DFT results

crystal, symmetry, case, functional, remark, result
MoO6Re, Amm2, -, GGA-PBE, doubtful: it includes the strain energy of another functional's geometry, E_form -1.72 eV/atom
CoNiSi2, Pmm2, +3% shear deformation between [001] and [010], r²SCAN, -, magnetic moment 0.12 μB per atom